First-principles data

According to BLYP, WNbPt₂ in Cmmm has an E_form of -0.40 eV per atom.
At the r2SCAN+D3(BJ) level, C₁₈H₈N₄O₂ in C2/m shows a directionally averaged hole effective mass (harmonic mean) of 1.926 mₑ.
According to DFT-r2SCAN, AuZn₅Ga₄ in R3̄m has a lattice parameter along the a axis of 3.019 Å, a lattice constant c of 61.17 Å, a ρ_calc of 8.281 g cm⁻³ and an average nearest-neighbor distance of 2.680 Å.
At the DFT-PBEsol level, Y₃In₂N₅ in Immm shows a Debye temperature from elastic constants of 535.8 K.